[DFT (LDA)] InGaAs2 in Pmn21: cell volume per atom = 24.6 Å3/atom
[HSEsol] WMoSTe3 in P3m1, -1% uniaxial strain along [11-20]: calculated Eg = 0.86 eV